Simulation summary

crystal & space group & theory & result & experiment \\
\hline
cesium lithium indium chloride Cs$_2$LiInCl$_6$ & No. 225 & PBE & D$_{calc}$ 3.453 g cm⁻³; mean nearest-neighbor separation 2.806 Å; unit-cell edge length a 10.49 Å; mean distance d$_{avg}$ of the 6 nearest atoms from the In site 2.566 Å & - \\
CoAuZn3 & P3m1 & LDA & D$_{calc}$ 10.43 g cm⁻³; mean nearest-neighbor separation 2.426 Å; unit-cell edge length a 4.065 Å; cell parameter along the c axis 5.032 Å; average Zn-site bond length (first coordination sphere) 2.603 Å & - \\
rhombohedral Sb & - & PBE & D$_{calc}$ 6.363 g cm⁻³; mean nearest-neighbor separation 2.954 Å; unit-cell edge length a 4.379 Å; cell parameter along the c axis 11.48 Å; mean distance d$_{avg}$ of the 3 nearest atoms from the Sb site 2.954 Å & density = 6.68 g/cm³ (grey, 293 K), a = 4.296, c = 11.24 Å (hexagonal axes, x-ray diffraction) \\
silver lead oxide Ag$_6$PbO$_5$ & No. 107 & PBE & D$_{calc}$ 7.780 g cm⁻³; mean nearest-neighbor separation 2.240 Å; unit-cell edge length a 7.683 Å; cell parameter along the c axis 6.756 Å; average Ag-site bond length (first coordination sphere) 2.538 Å & - \\
WGePbO6 & P2 & PBEsol & D$_{calc}$ 4.990 g cm⁻³; mean nearest-neighbor separation 1.796 Å; unit-cell edge length a 5.851 Å; b lattice parameter 5.527 Å; cell parameter along the c axis 5.946 Å; conventional unit-cell parameter β 104.4 deg & - \\
ordered MgSe$_{0.75}$Te$_{0.25}$ & No. 156 & PBEsol & D$_{calc}$ 3.445 g cm⁻³; mean nearest-neighbor separation 2.595 Å; unit-cell edge length a 4.304 Å; cell parameter along the c axis 13.87 Å; mean distance d$_{avg}$ of the 4 nearest atoms from the Mg site 2.628 Å & - \\
CN$_4$V$_4$W & No. 156 & PBEsol & D$_{calc}$ 8.494 g cm⁻³; mean nearest-neighbor separation 2.069 Å; unit-cell edge length a 2.772 Å; cell parameter along the c axis 13.38 Å; mean distance d$_{avg}$ of the 6 nearest atoms from the V site 2.080 Å & - \\
Li2MgSb & P4/mmm & PBE & D$_{calc}$ 3.369 g cm⁻³; mean nearest-neighbor separation 3.018 Å; unit-cell edge length a 4.268 Å; cell parameter along the c axis 4.328 Å; mean distance d$_{avg}$ of the 12 nearest atoms from the Sb site 3.032 Å & - \\
body-centered tetragonal In & - & PBE & D$_{calc}$ 7.011 g cm⁻³; mean nearest-neighbor separation 3.295 Å; unit-cell edge length a 3.967 Å; cell parameter along the c axis 3.456 Å & density = 7.31 g/cm³ (face-centred tetragonal, 293 K), a = 4.594 Å (A6, 293 K) \\
LiSbSeTe & No. 156 & PBE & D$_{calc}$ 5.306 g cm⁻³; mean nearest-neighbor separation 2.905 Å; unit-cell edge length a 4.178 Å; cell parameter along the c axis 6.941 Å; mean distance d$_{avg}$ of the 8 nearest atoms from the Li site 3.073 Å & - \\
ordered AuCl$_{0.5}$I$_{0.5}$ & No. 38 & rev-vdW-DF2 & D$_{calc}$ 9.982 g cm⁻³; mean nearest-neighbor separation 2.738 Å; unit-cell edge length a 3.969 Å; b lattice parameter 4.411 Å; cell parameter along the c axis 10.57 Å; average Au-site bond length (first coordination sphere) 2.979 Å & - \\
AgIO$_6$Sr$_2$ & No. 225 & PBEsol & D$_{calc}$ 5.970 g cm⁻³; mean nearest-neighbor separation 2.140 Å; unit-cell edge length a 8.257 Å; mean distance d$_{avg}$ of the 12 nearest atoms from the Sr site 2.924 Å & - \\